compound & space group & system & theory & result \\
\hline
HfZr4N5 & R-3m & neutral Hf-on-Zr antisite (site 1 of 2), 30-atom cell & DFT (PBE) & average DOS within approximately ±0.4 eV of the Fermi level 0.325 states/eV per atom \\
monoclinic Ge2 Si6 Ta1 Ti2 V1 & C2, no. 5 & - & DFT (PBEsol) & V/N 14.0 Å^3/atom \\
SnTiO4 & Cmmm & - & DFT (PBE) & V/N 11.7 Å^3/atom \\
A15 Mo$_{3}$Ga & - & zinc on the gallium site (ZnGa), 1 in 8 & DFT (PBEsol) & cell length a 4.912 angstrom; mean dopant-site bond length (CN = 12) 2.740 angstrom; atomic volume change ΔΩ/Ω$_{0}$ -0.139 % \\